Calculated properties

Ge(111) surface with each topmost Ge atom bonded to one H atom, etch step (*Ge)3Ge(OH) + H2O(g) + NH3(g) → (*Ge)2Ge(OH)2 + *GeH + NH3(g) (H2O breaking the Ge-Ge back bond, with NH3 as the proton's relay), 1.25 nm² supercell; RPBE//r²SCAN+rVV10 (remark: r2SCAN+rVV10 missed its lab check on barriers); reaction barrier measured from the adsorbed initial state 2.99 eV; transition state energy E_TS referenced to the free reactants 2.64 eV; reverse activation energy relative to the adsorbed products 1.37 eV
α-AlF3(01-12) (CN = 5 site), ligand transfer F* + BCl3 → Cl* + BFCl2, which hands Cl to a top Al atom (originally bonded to 5 F; already with 1 Cl in place of as many F), surface unit cell of 1.92 nm²; r²SCAN+rVV10 (remark: not checked against measurements; other bonds change too; the ligand ends on another atom); ΔE (most strongly bound state found → separated products) 1.21 eV
amorphous SrTiO3, reaction Sr-O + HCl → Sr-Cl + H-O of one molecule with one Sr-O bond, at one 2.5 Å bond picked as typical, with the attacked Sr bonded to 8 O, and the leaving O to 1 Ti and 3 Sr at angles of 94°, 106° and 114° to the bond, in the product; r²SCAN+rVV10 (remark: a learned potential made the glass; other bonds change too; the molecule falls apart with no barrier; the attacked bond doesn't fully break); partial charge of the attacked strontium from Bader analysis 1.59 e; q_Bader(leaving O) -1.32 e; q_Bader(Cl of the molecule) -0.78 e; QTAIM charge of the transferred H atom 0.60 e
an O vacancy with 2 N in place of 2 O beside it near the interface of orthorhombic Hf0.5Zr0.5O2(100) on amorphous Al2O3, 0.0 Å into the amorphous Al2O3 from interface 1; DFT-HSE06 (remark: one site in one model; involves a charge at which two N have bonded as N2 or its anion; this method missed its lab check); isotropic hyperfine coupling constant A_iso of the 14N nucleus with the most spin density, charge state +5 16.6 MHz
F on O's site in amorphous In-Ga oxide (In:Ga = 2:1), at an O site originally bonded to In at 2.08 Å, In at 2.14 Å, In at 2.15 Å, In at 2.40 Å; DD-PBE0 (remark: a learned potential made the glass; not checked against measurements; one site in one model); Fermi level, counted upwards from the conduction band minimum, at which the ion takes two electrons and parts into a neutral O vacancy and a distant ion (charge +1) 0.68 eV
thermal ALD of Ru on Ru(10-11) from Ru(chd)(CO)3, then O3, doses: 10 Pa for 2 s then 100 Pa for 10 s, with 5 s purges, chd: 1,3-cyclohexadiene; a mean-field microkinetic model on optB88-vdW//rev-vdW-DF2 (worse than guessing on published processes) (remark: this model missed its lab check; the precursor already loosens a ligand as it lands; the model has no sink for the precursor's carbon, so any that stays limits growth; saturation is unsure, as dense layers rebuild the surface; unlimited, CVD-like growth from an endless supply of gas, with solid C favoured; not yet steady); net areal density of Ru atoms added per cycle at 100 °C 7.7 atoms/nm²
*SiClCH3 decomposition to *CH3 + *SiCl over the Ni/Si-terminated (010) facet of NiSi (lattice constants b < a < c); optB88-vdW//rev-vdW-DF2 (remark: not checked against measurements); reaction energy relative to isolated adsorbed species, without coadsorbate interactions -0.21 eV
SiH(NMe2)3 adsorbed on hydroxylated wurtzite ZnO(0001), with 5.6 bridging OH per nm², coverage 0.92 per nm², intact; RPBE-D3//r²SCAN+rVV10 (remark: not checked against measurements; the slab has an unscreened polarization field; a bond of the surface opens); energy of adsorption, negative when adsorption is favorable -1.74 eV
α-cristobalite SiO2(101) with 4.9 single silanols per nm², band of the C-C stretch of CH bonded to two C and Ru (the lower in wavenumber of 2 such; one mode per cell) at the reacting site after the step O-H* + RuCpEt(CO)2 → O-Ru(C5H5)(CO)2* + C2H6, 1.6 nm² cell; rev-vdW-DF2 (remark: not checked against measurements; the product may have lower forms); infrared band strength per cell for out-of-plane polarisation 1.4 km/mol
Si2H6 adsorbed on N(CH3)2-precovered Mo(321) with 3.6 N(CH3)2 per nm², 1.11 nm² surface supercell; r²SCAN+rVV10//rev-vdW-DF2 (remark: the same calculation in rev-vdW-DF2 missed its lab check on clean surfaces; an adsorbed state may be short-lived; only a state on top of the layer, and a chemisorbed one may have been missed; it may split as it lands); E_ad (negative = bound) -0.31 eV
protolytic elimination of HCl from Mo(OH)Cl4 + H2O to form Mo(OH)2Cl3 in the gas phase; ωB97X-D3(BJ); S(products) − S(reactants) at 298 K and 1 bar -9.1 J/(mol K); ZPE contribution to the enthalpy of reaction -5.0 kJ mol⁻¹
gold adatom on platinum (100); transition-state theory on r²SCAN+rVV10 (remark: this method missed its lab check on barriers); adatom hop rate per path along the easy diffusion direction at 25 °C 11 s⁻¹; adatom hop rate per path along the easy diffusion direction at 100 °C 2000 s⁻¹; adatom hop rate per path along the easy diffusion direction at 250 °C 760000 s⁻¹; adatom hop rate per path along the easy diffusion direction at 400 °C 2e+07 s⁻¹
trigonal Ta2N [P-31m], C bound to the Ta vacancy, 5 Ta neighboring C, with off-lattice displacement of host N; DFT-r2SCAN (remark: not checked against measurements; the lowest interstitial has a host atom off its site, which may take a high barrier to reach; in the undisturbed crystal it would dissolve less, bind to vacancies more strongly and perhaps move faster); binding energy of interstitial carbon to the vacancy excluding ZPE (positive for attraction) 0.18 eV; interstitial C–vacancy binding energy including zero-point energy (positive = attractive) 0.19 eV
AlCpCl2 adsorbed on Al/Cu-terminated η2-CuAl(001) (axes b < c < a); r²SCAN+rVV10//rev-vdW-DF2 (remark: the same calculation in rev-vdW-DF2 missed its lab check on binding energies); adsorption free energy in the harmonic approximation at 200 °C and 10 Pa -0.94 eV; adsorption free energy in the harmonic approximation at 300 °C and 10 Pa -0.67 eV; adsorption free energy in the harmonic approximation at 400 °C and 10 Pa -0.41 eV
polar orthorhombic (Pca21) ZrO2 with Ce on 12.5% of the cation sites, (001) film at +2% biaxial strain, one quasi-random Zr28Ce4O64 cell, uniform polarization reversal with the polar and spacer layers swapping roles; r²SCAN+rVV10; cell volume per cation at the saddle point 36.03 Å^3; computed energy gap (at the transition state) 2.33 eV
diffusion of the pair of substitutional F and a vacancy on N sites along the (10-12) twin boundary in WC-type TaN; RPBE (remark: not checked against measurements); defect segregation energy, E_seg, from the TaN bulk to the boundary (negative for attraction) -4.87 eV